Computed values

| crystal | space group | method | remark | computed band gap [eV] | experiment |
|---|---|---|---|---|---|
| Cu2Ag2SnP10 | Cm | HSE06 | - | 0.4 | - |
| Al7As3S6 | Cmc21 | r2SCAN+rVV10 | - | 3.2 | - |
| AgAlP2S6 | Pbca | HSE06+D3 | - | 3.4 | - |
| RbZnIn2P3 | P42/mmc | HSE06 | - | 1.1 | - |
| Ag2GaAlO4 | P-3m1 | HSE06 | - | 2.4 | - |
| BaThInP3 | Cmcm | HSE06 | - | 1.2 | - |
| HgBeSe2 | I-42d | HSE06 | - | 1.9 | - |
| HfNb3V7Mo | R3m | r2SCAN | - | 0.0 | - |
| SrSnTeO6 | P312 | HSE06 | - | 4.7 | - |
| Sc2SeS2 | Immm | HSE06 | - | 2.1 | - |
| Ge4O3Se5 | P2 | HSE06 | - | 2.4 | - |
| Li2NbVS4 | Pmma | r2SCAN+rVV10 | - | 0.8 | - |
| B2O3 | I213 | HSE06 | - | 8.5 | B2O3 (amorphous): optical gap = 7.2 eV |
| ThMg2Bi2 | P-3m1 | r2SCAN | - | 0.0 | - |
| GaSBr | Pmn21 | HSE06+D3 | - | 3.4 | - |
| Rb5SnP3 | P21/c | r2SCAN+rVV10 | - | 1.1 | - |
| Ba3Al2Bi4 | C2/c | HSE06 | - | 0.8 | - |
| CsVWO6 | Cc | DD-r2SCANH with spin-orbit coupling | - | 4.5 | - |
| CsRbAl6Ge2Sb4 | Pm | HSE06 | - | 0.4 | - |
| AgHgCdInS4 | I-4 | r2SCAN+rVV10 | - | 0.6 | - |
| nowackiite (Cu6Zn3As4S12) | - | r2SCAN+rVV10 | - | 0.9 | - |
| ErBO3 (erbium orthoborate) | P-1 | PBE0 | 4f levels left out | 7.7 | - |
| Si2B2O7 | Pmn21 | HSE06 | - | 8.2 | - |
| TmHO | R-3m | HSE06 | 4f levels left out | 4.1 | - |
| AgScTe2 | P-3m1 | HSE06 | - | 0.8 | - |
| Li2AuAlSb2 | I-42d | HSE06 | - | 1.0 | - |
| HgPdPt2S4 | P42/mmc | r2SCAN | - | 0.0 | - |
| Sr2Sb2O5 | P21/m | HSE06 | - | 3.1 | - |
| TlBaYSi3O9 | P-1 | r2SCAN | - | 4.5 | - |
| SrCaV2O6 | Pmn21 | r2SCAN | - | 0.0 | - |
| YHS | P63/mmc | r2SCANh | - | 3.1 | - |
| TlAgZn2As2S6 | I-42m | HSE06 | - | 2.2 | - |